amorphous Ga-Zn oxide (Ga:Zn = 1:1), O atom (bonded to 2 Ga and 1 Zn; 2.92 Å from the defect) at an O vacancy (charge +2; the missing O was bonded to 2 Ga and 1 Zn; nearest metals Ga at 2.0 Å, Ga at 2.4 Å, Zn at 2.7 Å, Ga at 3.5 Å and Ga at 3.7 Å); r²SCAN (remark: such values missed their lab check; a learned potential made the glass); ¹⁷O C_Q: 4.81 MHz; η_Q: 0.11
amorphous In-Ga-Zn oxide (In:Ga:Zn = 2:1:1), O atom (bonded to 2 In, 1 Ga and 1 Zn; 3.50 Å from the defect) at interstitial H (charge -1; as H on metal; nearest metals In at 1.8 Å, In at 2.1 Å, In at 2.8 Å, Ga at 3.1 Å and In at 3.2 Å); HSE06 on r²SCAN geometries (remark: such values missed their lab check; a learned potential made the glass; usually not the lowest form at this charge); ¹⁷O C_Q: 1.83 MHz